Simulation summary

| crystal | case | theory | remark | TS energy relative to separated reactants [eV] | E$_{TS}$ − E$_{IS}$, with the adsorbed state as initial state (IS) [eV] |
|---|---|---|---|---|---|
| amorphous SiO2 with 4.1 OH per nm² | reaction Ru(dmbd)(CO)3 → Ru(dmbd)(CO)2* + CO (Ru(dmbd)(CO)3 = tricarbonyl(2,3-dimethylbutadiene)ruthenium) at a full inhibitor layer of trimethoxy(propyl)silane (bound by Si(nPr)(OMe)3 + H* → SiC5H13O2* + CH4O; 2.8 per nm²), 1.45 nm² cell | HSE06-D3(BJ)//r2SCAN+rVV10 | not checked against measurements; from a constrained structure, not a true saddle; one patch of a glass that a learned potential made; the slab has a lower form | 4.68 | 5.29 |